Simulation summary

r2SCAN+rVV10 predicts that NaNi2GeO6 [P1] has a mean atomic volume of 11.5 A^3/atom.
r2SCANh gives HfZrO4 [P-4m2] a mean atomic volume of 11.1 A^3/atom.
PBE gives KEuO2 [I-42d] a mean atomic volume of 21.6 A^3/atom.
r²SCAN gives trigonal K2SiH6 a mean atomic volume of 12.2 A^3/atom.